DFT results

According to HSE, the (100) surface of tetragonal Mg3Hg2Se5 [I-4m2] (6.4 Å film) has an ionisation energy of 5.74 eV.